Calculated properties

| compound | system | theory | remark | ionization energy [eV] |
|---|---|---|---|---|
| Sb3BiSe2Te4 | atomically thin sheet | HSE06@PBE | - | 5.31 |
| Bi2Te2S | atomically thin sheet | r2SCAN | - | 5.70 |
| ordered In0.5Ga0.5S0.5Se0.5 | atomically thin sheet, +0.5% in-plane biaxial strain | r2SCAN | - | 6.21 |
| Sb2SeTe2 | atomically thin sheet | PBE | doubtful | 5.44 |